Crystal	Symmetry	Case	Method	Result
ZnGa₂Se₄	P4̄2m	electrons	r²SCAN with spin–orbit coupling	Seebeck coefficient at 900 K (doping 1e+18 per cm³) -449 μV/K; Seebeck coefficient at 900 K (doping 1e+19 per cm³) -264 μV/K; Seebeck coefficient at 900 K (doping 1e+20 per cm³) -143 μV/K
Ba2Zn2P2O	C2/m	-	HSE06 with spin–orbit coupling	undoped Seebeck coefficient (best conducting, 900 K) -378 μV/K; undoped Seebeck coefficient (second, 900 K) -526 μV/K; undoped Seebeck coefficient (third, 900 K) -498 μV/K